r2SCAN run on BaRh4Sn6 (space group I-42m) finished: permittivity at 633 nm (ε1) = 14, permittivity at 633 nm (ε2) = 24